First-principles data

Compound	Space group	Case	Theory	Remark	Surface formation energy [J/m²]
SrScAgSeTe₂ (110) surface	Cmcm	8.1 Å thick film	DFT-LDA	doubtful: it includes the strain energy of another functional's geometry	0.65
Nb₄AgSnC₂ (112̄0) surface	P6̄m2	6.3 Å thick film	r2SCAN meta-GGA	-	2.10
ScCr₂Ga₄ (101) surface	I4/mmm	11.8 Å thick film	r2SCAN meta-GGA	doubtful: the cells may be in different spin or electronic states, so their differences needn't come from the stated change	0.60
La₆NbO₁₂ (101̄1) surface	R3̄	13.2 Å thick film	r2SCAN meta-GGA	-	1.01
NiCu₅ (112̄0) surface	P3̄m1	6.3 Å thick film	GGA-PBEsol	-	2.08
Rh₅Sn (010) surface	Cmmm	17.4 Å thick film	GGA-PBEsol	-	2.84
Sr₂PdAuIn₄ (010) surface	Amm2	9.1 Å thick film	HSE06 hybrid DFT	doubtful: it includes the strain energy of another functional's geometry	0.84
AuCoS₂ (101̄0) surface	R3̄m	5.7 Å thick film	PET-OMat-S (machine-learned potential)	-	0.84
Ga3N2P	P31m	(10-10) surface, 5.1 Å film	GAM	doubtful: it includes the strain energy of another functional's geometry	0.66
CdS	R3m	(11-20) surface, 4.1 Å film	r2SCAN meta-GGA	-	0.39
L10 CoNi (110) surface	-	5.1 Å thick film	PBEsol+SOC	-	2.84
CaCuSn	P-62m	(10-10) surface, 19.1 Å film	optB88-vdW	doubtful: it includes the strain energy of another functional's geometry	1.13